DFT results

We ran DFT (PBEsol) on PbSnTi2O6 (P4/mmm) (remark: doubtful) and found that its electron effective mass is 0.64 electron masses.